Calculated properties

| Formula | Space group | System | Method | Remark | Result |
|---|---|---|---|---|---|
| BaLaNiRuO6 | I-4 | Ga substituting for Ru, 1 in 4 | r²SCAN0 | doubtful: the cell isn't fully relaxed | computed widest gap near the Fermi level 1.774 eV; computed gap between filled and empty levels 1.774 eV; net spin moment of the cell 15 μB; largest spin moment on one atom 1.901 μB |
| germanium(II) oxide | Pca2$_1$, no. 29 | sheet, 2-layer | DFT-HSE06 | - | ionization energy 5.8 eV |
| AsLa$_8$S$_3$Te$_4$ | R$\bar{3}$m, no. 166 | neutral vacancy on the lanthanum sublattice (VLa) (next to 1 As, 2 S and 3 Te), 32-atom host supercell | vdW-DF3-opt2 | - | density of states within about 0.4 eV of the Fermi level 0.457 states/eV per atom |
| CdMgP$_4$Si$_2$ | I$\bar{4}$, no. 82 | germanium substituting for silicon (GeSi) (site 1 of 2), 1 of 8 replaced | DFT-r2SCAN | - | substitution energy 0.5 eV |
| Au$_3$In$_3$Sn$_2$ | - | (110) film, film thickness ca. 10 Å, Miller indices {110} referred to the underlying tetragonal lattice | OFR2 | - | computed band gap 0.0 eV |
| LaCr2P2 | I4/mmm | - | rev-vdW-DF2 | doubtful: it includes the strain energy of another functional's geometry | energy of formation -0.8 eV/atom |
| Ba2SrAg | Pnma | (010) surface, 16.6 Å film | DFT-PBEsol | - | density of states within about 0.2 eV of the Fermi level 1.359 states/eV per atom |
| rock-salt SnAs | Fm-3m | (110) surface, 12.1 Å film | DFT-r2SCAN | - | surface energy 0.5 J/m2 |
| Cl$_4$Cs$_2$F$_2$Mn | I4/mmm, no. 139 | - | PET-OMat-S (machine-learned potential) | - | lowest optical phonon at the zone centre (negative if imaginary) -38.53 cm⁻¹ |
| La2Pt2Ge3 | P21/m | Y substituting for La (9-fold site), 1 in 8 | r²SCAN+SOC | - | density of states within about 0.4 eV of the Fermi level 0.389 states/eV per atom |
| HfPt$_2$S$_6$ | R$\bar{3}$, no. 148 | sheet, 2-layer | r²SCAN+D3(BJ) | - | hole mass (harmonic mean over directions) 1.028 m_e |
| CrIr$_5$ | - | (10-10) film, thickness ≈ 12 Å, indexed as {11-20} in the underlying hexagonal cell, Rh substituted for the outermost Ir | DFT-HSE06 | - | density of states within about 0.2 eV of the Fermi level 0.662 states/eV per atom |